DFT results

With PBEsol, we obtain for the band of the O-H stretch of hydrogen-bonded OH bonded to Si (the highest in wavenumber of 4 such; one mode per cell) at the reacting site before the step Si-O-H* + HfCl4 → Si-O-HfCl3* + HCl (earlier: SiCl4 binds at O-H and loses Cl as HCl, then H2O replaces the grafted group's Cl with OH, releasing HCl (three times)) on hydroxylated α-cristobalite SiO₂(101) (single silanols, 4.9 OH/nm²) (lateral cell size 1.6 nm²) a mean bond length ⟨r⟩ of the stretching bonds of 0.992 Å.